compound	symmetry	case	method	remark	result
Heusler LiAg2In	-	single-crystalline, specularity parameter p = 0, average over crystal orientations	r²SCAN + spin-orbit coupling + a Boltzmann size-effect model	not checked against measurements; its bulk resistivity comes from a calculation that missed its lab check	resistivity of a 5 nm wide square wire at 295 K 26.0 μΩ-cm; resistivity of a 10 nm wide square wire at 295 K 16.6 μΩ-cm; resistivity of a 20 nm wide square wire at 295 K 11.9 μΩ-cm; resistivity of a 50 nm wide square wire at 295 K 9.15 μΩ-cm
LaF3(0001) facet	-	reaction La* + CH3CN(g) → La(CH3CN)* at a top La atom (originally bonded to 9 F), 1.33 nm² supercell	ωB97M-V//r²SCAN+rVV10	not checked against measurements	ligand-uptake reaction energy -0.67 eV
Ru(C6H6) adsorbed on Ru(10-15)	-	-	RPBE//rev-vdW-DF2	the same calculation in rev-vdW-DF2 missed its lab check	formation energy with Ru(s), CH4(g) and H2(g) as reference states 6.11 eV
ScCo2Si2	I4/mmm, tetragonal	-	r²SCAN + spin-orbit coupling	not checked against measurements	ballistic conductance per unit area across the (001) plane 0.627 ×10¹⁵ S/m²; ballistic conductance per unit area across the (100) plane 0.457 ×10¹⁵ S/m²; ballistic conductance per unit area across the (110) plane 0.442 ×10¹⁵ S/m²; ballistic conductance per unit area across the (101) plane 0.483 ×10¹⁵ S/m²; ballistic conductance per unit area across the (111) plane 0.466 ×10¹⁵ S/m²; average Sharvin conductance per unit area over all plane orientations 0.518 ×10¹⁵ S/m²
amorphous multicomponent oxide with In, Ga and Zn cations in a mole ratio of 1:1:2	-	O atom (bonded to 2 In and 2 Zn; 3.36 Å from the defect) at an O vacancy holding one H (charge -1; as H on metal; the missing O was bonded to 1 Ga and 2 Zn; nearest metals Ga at 1.8 Å, Zn at 2.0 Å, Zn at 2.6 Å, Zn at 3.2 Å and Zn at 3.7 Å)	HSE06 on r²SCAN geometries	such values missed their lab check; a learned potential made the glass; it may ionize in a larger cell; metals trap two of the electrons, and in HSE06 such forms are almost never as stable as charge +1; includes a lasting rearrangement of the glass	¹⁷O QCC (C_Q) 2.47 MHz
initially bare α-quartz SiO2(0001), closed by siloxane bridges, after adsorbing 0.7 HBr per nm²	-	1.44 nm² cell	r²SCAN+rVV10	a rebuilt layer, which a real surface needn't reach	broken back-bond count per simulation cell 1
halite-type AlN with lutetium replacing 16.7% of the host cations	-	0 GPa, Al40Lu8N48 quasirandom supercell, single configuration	HSE06 on r²SCAN+rVV10 geometries	not checked against measurements	valence band offset relative to the wurtzite phase (anion-aligned) 1.34 eV; LUMO level relative to the wurtzite phase's LUMO, aligned at the anions -0.27 eV
CH2CHC* → CHCHC* + H* on Ni/Si-terminated NiSi(111)	-	-	harmonic transition-state theory on RPBE//rev-vdW-DF2	-	log10 of the rate constant of the forward reaction in s⁻¹ at 200 °C 2.2; log10 of the rate constant of the forward reaction in s⁻¹ at 300 °C 4.1; log10 of the rate constant of the forward reaction in s⁻¹ at 400 °C 5.5; log10 of the reverse reaction rate per site in s⁻¹ at unit coverages and 300 °C 1.2
the gas-phase dissociation InH(OEt) → In(OEt) + H	-	-	CCSD(T)//ωB97X-D3(BJ)	not checked against measurements	bond dissociation energy (BDE) at 0 K 0.82 eV
oxidative attack of H2O2 together with HF on the Si–Si bond of the silicon model cluster Si(OH)3-SiH3 in water	-	3 extra waters included explicitly, relative to the preassociated etchant at 1 M, multistep oxidation path	LC-ωPBE-D3(BJ)/SMD//B3LYP-D4	this method missed its lab check; the change with temperature is unreliable	decadic logarithm of the Eyring–Polanyi rate per bond in s⁻¹ at 80 °C with the pre-formed etchant complex at 1 mol dm⁻³ -6.3
aqueous cleavage of the Al-F bond of AlF2(H2O)3-F by F⁻	-	extra explicit waters: 3, etchant: 1 M, path: new group binds to the metal first	ωB97M-V/SMD//B3LYP-D4	this method missed its lab check; ωB97M-V's barriers on metals are below measured ones	Δ‡G at 25 °C (greatest increase from the reactants or any preceding local minimum) 45.7 kJ/mol; log10(k_Eyring/s⁻¹) per bond at 25 °C with 1 mol/L etchant 4.8
bare W(110)	-	O atom (bonded to 3 W of the surface) of adsorbed atomic O, coverage 0.88 per nm²	r²SCAN on r²SCAN+rVV10 geometries	-	O Bader charge (ground state) -1.16 e; net Bader charge of the core-ionized oxygen atom, core-hole charge included -0.78 e; change in adsorbate Bader electron population from the ground state to the core-hole state (overestimates electron transfer) 0.63
copper (Cu)	Fm-3m, cubic	interstitial B paired with Ti substituting for Cu, supercell with 108 lattice sites	r2SCAN meta-GGA	-	Ti–B distance in the lowest-energy configuration found 2.59 Å
two-atom system of uncharged Ne and Ta in free space	-	lowest-energy electronic state found	scalar-relativistic r²SCAN	-	E(HOMO) at a distance of 0.25 Å -3.84 eV; E(HOMO) at a distance of 0.3 Å -3.27 eV; E(HOMO) at a distance of 0.35 Å -3.02 eV; E(HOMO) at a distance of 0.4 Å -2.97 eV; E(HOMO) at a distance of 0.45 Å -2.96 eV; E(HOMO) at a distance of 0.5 Å -2.93 eV
the gas-phase dissociative electron attachment e⁻ + SiH3(Me-amd) → SiH3 + Me-amd⁻	-	Me-amd: N,N'-dimethylacetamidinato	CCSD(T)//ωB97X-D3(BJ)	not checked against measurements	thermochemical reaction threshold ΔE(0 K) 2.18 eV
TiSi	Pnma	-	RPBE + defect scattering theory	not checked against measurements; this defect holds the excess only below a site fraction of about 2e-07 at 400 °C; only the initial slope, as a whole at.% may add far less	dilute-limit residual resistivity increase per at.% of excess Si, off-stoichiometry accommodated by vacancies on the Ti sublattice 218 μΩ-cm
STHs (O-O peroxide defect, q = +2) in a-Ga-Zn-O (Ga/Zn = 5/1)	-	on atoms within a few Å of an O site at the top of the valence band, originally bonded to Ga at 1.86 Å, Zn at 1.96 Å, Zn at 1.97 Å, Ga at 2.14 Å	r2SCAN meta-GGA	a learned potential made the glass; not checked against measurements, and a related check on crystals missed; one site in one model; the holes would rather be in the valence band	trap depth E_c − E_t (2+/0) 2.21 eV; trap level E_t − E_v (2+/0) -0.05 eV
pristine W(110) compared with an amorphous Si3N4 surface carrying 4.3 NH2 and 4.3 NH groups per nm²	-	initial uptake of Mo(CO)6 after the inhibitor 2,2,6,6-tetramethyl-3,5-heptanedione (enol) (100 Pa; a full layer wherever it stays), precursor pressure of 10 Pa	transition-state theory on optB88-vdW//r²SCAN+rVV10 (no better than guessing on published processes)	r2SCAN+rVV10 missed its lab check on sticking probabilities; first steps on ideal surfaces, not a film's selectivity; one patch of a glass that a learned potential made; the slab has a lower form; this approach missed its lab check on selectivity; uptake on W(110) is rough	log10 of the relative uptake rate on W(110) versus Si3N4 at 150 °C 7.2; log10 of the relative uptake rate on W(110) versus Si3N4 at 250 °C 5.5; log10 of the relative uptake rate on W(110) versus Si3N4 at 350 °C 4.3
gas-phase reaction Hf(NMe2)4 → HfH(NMe2)3 + MeN=CH2	-	-	ωB97M(2)//PBE0-D3(BJ)	not checked against measurements	ΔrH(298 K) 190.0 kJ/mol
phosphosilicate glass (PSG) with P:Si = 1:8 (Si32P4O74 model)	-	reaction Si-O + HBr → Si-Br + H-O of one molecule with one Si-O bond, before the molecule arrives, at one 1.63 Å bond selected for its low-energy transition state, attacked Si coordinated to 4 O, leaving O to 2 Si at 127° to that bond	r²SCAN+rVV10	the glass is a bond-switching model	Bader atomic charge Q of the attacked silicon centre 3.27 e; net atomic charge of the leaving O from Bader analysis -1.62 e
bare (110) face of NiAl	-	surface Al atom (bonded to 6 Ni and 2 Al, and to F of the adsorbate; 0.2 Å above the adsorbate-free surface's top heavy atom) beside reacted CF3 (split into CF2 (on Ni) and F (on Al)), surface coverage 1.08 nm⁻²	r²SCAN ΔSCF on r²SCAN+rVV10 geometries	its lab check passed, but had no case like this; its calibration, in a metal, may not carry over; other products may be lower	aluminum 2p3/2 electron binding energy below the Fermi level after calibration against a single experimental peak 72.79 eV
the aqueous cleavage of the Si-N bond of Si(NH2)2(OH)-N(SiH3)2 (a cluster model of silicon nitride) by HF	-	3 further explicit waters, etchant at 1 mol/L, associative path	LC-ωPBE-D3(BJ)/SMD//B3LYP-D4	this method missed its lab check; the change with temperature is unreliable; probably overstates the barrier, as another protonated group would leave first; another path, with a much lower barrier, may be taken instead; ωB97M-V's Si-N barriers are far below those from measured etch rates	log10(k_Eyring/s⁻¹) per bond at 80 °C with 1 mol/L etchant 2.2
pseudomorphic Au overlayer on Ir(111)	-	-	r²SCAN+rVV10	this method missed its lab check on wetting	per-atom energy of deposited monolayer 1 relative to the unstrained bulk metal (negative if the film wets the substrate) -0.27 eV; ΔE_f (ML 2) per atom vs. unstrained bulk metal 0.02 eV; ΔE_f (ML 3) per atom vs. unstrained bulk metal 0.10 eV; energy per unit area to cover the bare substrate with one monolayer taken from the bulk metal -0.68 J m-2; energy released per atom on forming the first monolayer from free gas-phase atoms (positive if exothermic) 4.09 eV; energy per atom to bury the first monolayer beneath the top substrate layer 1.10 eV
gaseous ReF2⁻	-	anion of: rhenium difluoride	ωB97M-V//ωB97X-D3(BJ)	-	ground state multiplicity M 5